We ran GGA-PBEsol on AlMgPO5 [P21/c] and found that its shortest center-to-vertex distance in the P coordination polyhedron is 1.538 angstrom and its first-shell P bond distance (max.) is 1.548 angstrom.

When Ga3AlN2P2 [Cm] is calculated with r²SCAN, the shortest center-to-vertex distance in the P coordination polyhedron is 2.247 angstrom and the first-shell P bond distance (max.) is 2.346 angstrom.

We ran GGA-PBEsol on Sn2Zn2P3As [C2] and found that its shortest center-to-vertex distance in the P coordination polyhedron is 2.357 angstrom and its first-shell P bond distance (max.) is 2.529 angstrom.

When In2PSb [Cm] is calculated with DFT-LDA, the shortest center-to-vertex distance in the P coordination polyhedron is 2.662 angstrom and the first-shell P bond distance (max.) is 2.799 angstrom.

When Al2B4N5P [Cm] is calculated with rev-vdW-DF2, the shortest center-to-vertex distance in the P coordination polyhedron is 1.835 angstrom and the first-shell P bond distance (max.) is 1.960 angstrom.

We ran GGA-PBEsol on Ga3NPAs [Cm] and found that its shortest center-to-vertex distance in the P coordination polyhedron is 2.326 angstrom and its first-shell P bond distance (max.) is 2.376 angstrom.

When Ga4PAs2Sb [Pm] is calculated with GGA-PBEsol, the shortest center-to-vertex distance in the P coordination polyhedron is 2.362 angstrom and the first-shell P bond distance (max.) is 2.435 angstrom.

We ran GGA-PBEsol on Al3In3P4As2 [Cm] and found that its shortest center-to-vertex distance in the P coordination polyhedron is 2.359 angstrom and its first-shell P bond distance (max.) is 2.570 angstrom.

We ran GGA-PBEsol on In6P5Sb [Cm] and found that its shortest center-to-vertex distance in the P coordination polyhedron is 2.538 angstrom and its first-shell P bond distance (max.) is 2.596 angstrom.

We ran PBE+D3(BJ) on ZrPtP2Cl2 [Pm] and found that its shortest center-to-vertex distance in the P coordination polyhedron is 2.283 angstrom and its first-shell P bond distance (max.) is 2.737 angstrom.

When In2Al5AsSb4P2 [Cm] is calculated with GGA-PBEsol, the shortest center-to-vertex distance in the P coordination polyhedron is 2.394 angstrom and the first-shell P bond distance (max.) is 2.583 angstrom.

When AlLiK8P4 [C2/m] is calculated with GGA-PBE, the shortest center-to-vertex distance in the P coordination polyhedron is 2.200 angstrom and the first-shell P bond distance (max.) is 2.345 angstrom.